the gas-phase addition MoO2(acac)2 + H2 → Mo(acac)2(OH)2 (acac: acetylacetonate) was studied in transition-state theory with Eckart tunneling on PBE0-D3(BJ)//ωB97X-D3(BJ) (remark: not checked against measurements; needs a change of spin, so may be far slower; may be far slower at low pressure; a path in another spin may be far faster), where its decadic logarithm of the infinite-pressure rate coefficient in cm³ s⁻¹ molecule⁻¹ for the singlet route at 100 °C equals -33.9, its decadic logarithm of the infinite-pressure rate coefficient in cm³ s⁻¹ molecule⁻¹ for the singlet route at 200 °C equals -30.1, its decadic logarithm of the infinite-pressure rate coefficient in cm³ s⁻¹ molecule⁻¹ for the singlet route at 300 °C equals -27.2 and its decadic logarithm of the infinite-pressure rate coefficient in cm³ s⁻¹ molecule⁻¹ for the singlet route at 400 °C equals -25.1.
The band of the symmetric C-H stretch of CH3 bonded to Si (2 modes per cell) at the reacting site before the step O-H* + O-SiMe2(NMe2)* → (O)2SiMe2* + HNMe2 (earlier: SiMe2(NMe2)2 binds at O-H and loses NMe2 as HNMe2) on amorphous SiO<sub>2</sub> surface model (OH coverage = 4.1 nm⁻²) (1.5 nm² per periodic cell) was studied in r²SCAN+rVV10 (remark: such values missed their lab check in r2SCAN+rVV10; one small patch, and a learned potential made the glass), where its harmonic frequency ω of the band's lowest-frequency mode equals 3007 cm⁻¹ and its highest harmonic frequency in the band equals 3016 cm⁻¹.